Calculated properties

compound	symmetry	case	method	remark	result
wurtzite-type AlN(0001) capacitor with Ti-terminated TiN(111) electrodes at zero bias	-	8 cation planes thick, rock-salt TiN strained to fit the film, abrupt single-domain model, with 1 N added for each outermost cation at its top interface, polarized away from the top interface	RPBE on r2SCAN+rVV10 geometries	not checked against measurements; an electrode reconstructed; sensitive to spin in the reference capacitor	n-type Schottky barrier shift at the top interface with respect to the stoichiometric case 1.56 eV
4H-CSi	-	Cl_{C}–C_{Si} complex, 4H polytype, charge 0, spin 1/2, on the hexagonal site of C and the quasi-cubic site of Si, about Cs symmetry, nucleus: Si with 4 C at 1.88 to 1.89 Å, 2.65 Å from the atom with the most spin	r2SCAN on HSE06 geometries	the isotropic part lacks core polarization	isotropic hyperfine constant a(²⁹Si) -20.4 MHz; axial component b of the ²⁹Si hyperfine tensor (A∥ = a + 2b) -0.99 MHz
InGaZnO₄ glass	-	reaction Ga-O + CH3OH → Ga-OCH3 + H-O of one molecule with one Ga-O bond, at a 1.86 Å Ga–O bond taken as representative, attacked Ga coordinated to 5 O, leaving O to 2 Ga, 1 In and 1 Zn at angles of 91°, 100° and 158° to the bond	transition-state theory on r2SCAN+rVV10	not checked against measurements; a learned potential made the glass; other bonds change too; may be several orders of magnitude too high; the search is unsure in glasses with a metal; the attacked bond doesn't fully break; no tunnelling or back reaction	log₁₀ k (k in s⁻¹, from the reactant complex, 25 °C) 0.8
CuAl2	I4/mcm	randomly placed Rh atoms on Cu sites, 2.9 per 100 lattice sites, or 9% of the Cu sites	PBEsol	-	crystal density 4.60 g/cm^3; volume dilatation referred to a perfect lattice of as many sites (uncertain by no less than 0.5 percentage points) 0.4 %
[WO₄]²⁻(aq) + C₉H₇NO(aq) ⇌ [WO₃(C₉H₆NO)(OH)]²⁻(aq)	-	ligand, in any protonation state: 8-hydroxyquinolinate	PBE0-D3(BJ)/SMD//B3LYP-D4 with no outer waters	not checked against measurements, and ωB97M-V/SMD's mean absolute error on binding constants is 9.3 log units	log Keq at 25 °C -3.3
bare monoclinic HfO2(-111)	-	F atom (in C5HF6O2; bonded to C, and to Hf of the surface) of reacted hexafluoroacetylacetone (enol) (split into C5HF6O2 (on Hf) and H (on O)), coverage 0.76 per nm²	r2SCAN ΔSCF on r2SCAN+rVV10 geometries	not checked against measurements; other products may be lower	F 1s binding energy shift with respect to F bonded to C in Hhfac vapor, average of 3 like atoms -0.81 eV; initial-state part of the F 1s shift (relative to F bonded to C in gaseous Hhfac, a mean over 3 such atoms) 0.77 eV; final-state (screening) part of the F 1s shift (relative to F bonded to C in gaseous Hhfac, a mean over 3 such atoms) -1.58 eV
rock-salt AlN co-doped with 4.17 at.% B and 4.17 at.% Gd (cation basis)	-	zero stress, one Al₄₄B₂Gd₂N₄₈ special quasirandom structure (SQS)	r²SCAN	not checked against measurements	a-axis lattice parameter 4.107 Å
aqueous reaction between SiF₃(Si(GeH₃)₂(SiH₃)) and H₂O yielding SiF₃(OH) plus SiH(GeH₃)₂(SiH₃)	-	1 M undissociated species in pure water, implicit solvent only	DLPNO-CCSD(T)/CBS//B3LYP-D4 plus ωB97M-V/SMD solvation	checked against only a few measurements	Gibbs free energy of reaction at 25 °C -105.5 kJ/mol
bixbyite In2O3	Ia-3	Ag on In's site, on the In site with 6 O neighbours at a mean 2.18 Å, net spin 0 μB at charge +2 and 1 μB at charge +1	HISS	a lower electronic state was found; from an extrapolated curve; such barriers missed their lab check, and real ones can be far lower	ΔEb for electron capture, q = +2 (classical, from potential energy curves along the configuration coordinate) 1.00 eV
wurtzite AlN	P63mc	B on Al's site next to a vacancy of N, net spin 1 μB at charge +2 and 0 μB at charge +1	HSE06	such values missed their lab check	emission bandwidth at 0 K for electron capture by a center of charge +2 0.57 eV
the reaction chd* → cyclo[CH2CHCHCHCHCH]* + H* on Ru(0001) precovered with 2.9 CH2CHCH2 per nm²	-	1.02 nm² cell, chd: 1,3-cyclohexadiene	harmonic transition-state theory on rev-vdW-DF2	this method missed its lab check on clean surfaces' barriers; any barrier to entering the layer is left out; may be too fast, as any rise to the separated fragments isn't counted	log10 of the probability of reaction per impinging gas molecule at 300 °C, provided the layer does not block it 0.0
Al-terminated NiAl(100) with one Ni atom 4.3 Å below the surface replaced by Ir	-	-	BEEF-vdW on rescaled rev-vdW-DF2 geometries	the same calculation in rev-vdW-DF2 missed its lab check on pure metals; the clean slab may be magnetic	Ir-on-Ni substitutional formation energy E_form with chemical potentials from the elemental solids (Ni ferromagnetic) -0.43 eV
MgO	Fm-3m	Re on Mg's site, net spin 2 μB at charge +3 and 3 μB at charge +2	r²SCAN	the carrier changes its orbital on the way; such barriers missed their lab check, and real ones can be far lower	Marcus barrier for valence-band hole capture by the +2 charge state 0.10 eV
Bi/Au(111) (single adatom, B step, triangular microfacet)	-	-	transition-state theory on r2SCAN+rVV10	this method missed its lab check on barriers; the prefactor is assumed, and may be tenfold off; only a scale, as the barrier is under 3 kT	exchange rate per path for step descent at 400 °C 9.7e+10 s⁻¹
adsorbate-free GaSb(110)	-	reaction GeH4(g) → GeH3* + H* (dissociative adsorption; GeH3 goes to the Ga atom and H to the Sb atom) at two bonded surface atoms (bare Ga and bare Sb), lateral cell area of 1.58 nm²	rev-vdW-DF2//r2SCAN+rVV10	r2SCAN+rVV10 missed its lab check on barriers	activation barrier relative to the adsorbed state 0.98 eV; saddle-point energy relative to the separated reactants 0.70 eV; reverse barrier 0.67 eV; overall energy barrier (largest rise from any state to a later one) 0.98 eV
the reaction Ti(CH3)Cl3* → Ti(CH3)Cl2* + Cl* on Si/Ti-terminated Ti5Si3(0001)	-	-	harmonic transition-state theory on rev-vdW-DF2	this method missed its lab check on barriers; the program warned about an electronic state; it probably has a faster way to split	log10(k1/s⁻¹), forward step, T = 200 °C 11.5; log10(k1/s⁻¹), forward step, T = 300 °C 11.7; log10(k1/s⁻¹), forward step, T = 400 °C 11.9; log10 of the reverse rate constant in s⁻¹ at 300 °C, per site at unit coverages -5.3; log10 of the reaction probability per incident gas molecule at 300 °C 0.0